Zr5Ga3(101) surface (space group I4/mcm), 7.2 Å thick film by DFT-r2SCAN => work function 3.7 eV